Calculated properties

## amorphous phase of In-Ga-Zn-O with 2:1:3 cation stoichiometry, O atom (bonded to 2 In, 1 Ga and 1 Zn; 3.79 Å from the defect) at an O vacancy holding one H (charge -1; as H on metal; the missing O was bonded to 1 In and 2 Zn; nearest metals Zn at 1.9 Å, Zn at 2.2 Å, In at 2.4 Å, In at 2.8 Å and Zn at 3.1 Å)
HSE06 on r2SCAN geometries results
remark: such values missed their lab check; a learned potential made the glass; it may ionize in a larger cell; metals trap two of the electrons, and in HSE06 such forms are almost never as stable as charge +1
NQCC C_Q for ¹⁷O: 3.41 MHz

## c-indium(III) oxide, Zr incorporated on the In sublattice (Zr_In), +1 charge state, on the C2 indium site
HSE06 results
on-site IFC of Zr (softest axis): 21.2 eV/Å²
intermediate principal value of the onsite force-constant tensor Φii of the zirconium atom: 23.0 eV/Å²
maximum principal value of the onsite force-constant tensor Φii of the zirconium atom: 23.2 eV/Å²

## α-quartz SiO2 (P3221), C on O's site next to C on Si's site, charge +1, C1 symmetry, local vibrational mode: the 2nd highest of 3, shared by the defect's C and C
RPBE at r2SCAN's lattice results
remark: its lab check passed, but had no case like this
ν_harm: 1427 1/cm

## aqueous species Ni(C2H7O7P2)(H2O)5⁺, octahedral, triplet, ligand bound by 1 phosphoryl O, protonated at alcohol O and phosphoryl O ×3; ligand, in any protonation state: 1-hydroxyethane-1,1-diphosphonate
B3LYP-D4/C-PCM with no outer waters results
bond length from Ni to the ligand's phosphoryl O: 2.024 Å
shortest Ni–OH2 bond length: 2.078 Å
length of the longest nickel–water bond: 2.127 Å

## silicon, Mn interstitial defect adjacent to substitutional B (Mn_i–B_Si), q = 0, S = 2, approx. Cs point group
DD-PBE0 on HSE06 geometries results
total spin-up minus spin-down population of the B atoms: 0.06 electrons
total spin-up minus spin-down population of the Mn atoms: 3.37 electrons
total spin-up minus spin-down population of the Si atoms: 0.57 electrons

## N in place of O in the W(001)/Hf0.5Zr0.5O2 (orthorhombic)/W(001) heterostructure, 1.8 Å from the outermost electrode layer at interface 2, site with 1 W + 2 Zr nearest neighbours, areal density 7.5×10¹³ cm⁻²
r2SCAN results
remark: one site in one model
Bader charge transfer from defect to electrode, in electrons gained by the electrode: -0.22
shortest bond length of the N atom, to W: 1.9 Å
Bader partial charge of N: -1.54 e

## unsupported (112) nanosheet comprising 8 cationic layers of t-HfO2 (P42/nmc), both surfaces with 1 × (2 F in place of one O) per 36 Å² cell each, indexed to a 3.6 Å × 3.6 Å × 5.2 Å cell
PBEsol on r2SCAN+rVV10 geometries results
remark: not checked against measurements; it may have no barrier to the lower form; only metastable
surface energy per unit area (mean of both faces, relative to the crystal and free HF and H2O at 0 K): 0.3 J/m^2
ΔE vs. bulk m-phase (P21/c) and free HF and H2O at 0 K: 219.7 meV per cation
E_sub per substitution of 2 F for one O on the pristine slab, using HF and producing H2O (negative when energetically favoured): -3.187 eV
magnitude of the vacuum potential step across the slab: 0.02 eV

## ordinary near-interfacial Si–Si bond in a SiO2-on-Si0.75Ge0.25(001) stack (Si0.75Ge0.25 strained to a∥ = a_Si), 1.6 Å into the Si0.75Ge0.25 from interface 1, total charge 0, reaction: Si-Si + NH3 → Si-NH2 + H-Si
RPBE results
remark: one path at one site in one model; not checked against measurements
energy of the transition state relative to the final state: 1.52 eV

## amorphous phase of In-Ga-Zn-O with 2:1:2 cation stoichiometry, In atom (bonded to 5 O; 3.73 Å from the defect) at an O vacancy holding one H (charge -1; as H on metal; the missing O was bonded to 3 In and 1 Ga; nearest metals Ga at 1.6 Å, In at 2.2 Å, In at 2.4 Å, In at 2.5 Å and Ga at 3.4 Å)
HSE06 on r2SCAN geometries results
remark: such values missed their lab check, which had only other elements; a learned potential made the glass; it may ionize in a larger cell; metals trap two of the electrons, and in HSE06 such forms are almost never as stable as charge +1; includes a lasting rearrangement of the glass
indium-115 quadrupolar coupling C_Q: 204 MHz

## amorphous In-Ga-O with In:Ga = 3:1, In atom (neighbours O at 2.10, 2.14, 2.16, 2.20, 2.38 and 2.47 Å; nearest metal In at 3.17 Å; 4.55 Å from the defect) at an O vacancy (charge +1; the missing O was bonded to 1 In and 2 Ga; nearest metals Ga at 1.7 Å, In at 2.1 Å, Ga at 2.4 Å, Ga at 2.7 Å and Ga at 3.5 Å)
HSE06 on r2SCAN geometries results
remark: a learned potential made the glass; this form is never the stable one in HSE06
Ns↑ − Ns↓ in the atom's PAW sphere: 0.002 electrons
np↑ − np↓ within the atomic PAW sphere: 0.001 electrons
d-orbital spin population in the atom's PAW sphere: 0.001 electrons

## beta-gallium(III) oxide (C2/m, monoclinic), Ga-site vacancy adjacent to Ge incorporated on the Ga sublattice (V_Ga–Ge_Ga), charge -1, spin 1/2, on the Ga site with 4 O at a mean 1.84 Å and the Ga site with 4 O at a mean 1.84 Å, about Cs symmetry, nucleus: O with 3 Ga at 1.84 to 1.96 Å, 2.47 Å from the atom with the most spin
r2SCAN on HSE06 geometries results
remark: this charge is never the stable one
¹⁷O quadrupole coupling constant: 5.60 MHz
Voronoi spin population of the atom: 0.053 electrons

## aqueous In(OH)2(H2O)-AsH2 + HF2⁻ reaction (In–As cleavage, InAs cluster model), 3 additional explicit waters, etchant concentration 1 mol/L, via initial coordination of the entering group to the metal
ωB97M-V/SMD//B3LYP-D4 results
remark: this method missed its lab check; the metal has fewer neighbors than in many solids, so may react far more easily than its film; the metal may hold too few waters; ωB97M-V's barriers on metals are below measured ones
effective activation Gibbs energy at 25 °C (maximum rise above the lowest preceding minimum, reactants and off-path minima included): 98.1 kJ mol⁻¹
log₁₀(k_TST/s⁻¹) per bond (25 °C, [etchant] = 1 M): -4.4